We ran transition-state theory on r2SCAN+rVV10 (no better than guessing on published processes) on the initial uptake of tricarbonyl(trimethylenemethane)ruthenium after the inhibitor N,N-dimethylaniline (100 Pa; a layer with a one-molecule gap in each cell wherever it stays) on pair of bare Ru(0001) and, as its reference, amorphous SiO2 with 4.1 OH/nm² (precursor partial pressure 10 Pa) (remark: this method missed its lab check on sticking probabilities; first steps on ideal surfaces, not a film's selectivity; one patch of a glass that a learned potential made; the reference surface relaxed to a lower form; the slab has a lower form; this approach missed its lab check on selectivity; uptake on Ru(0001) may be too high) and found that its log10 of the uptake rate on Ru(0001) over that on SiO2 (150 °C) is 7.6.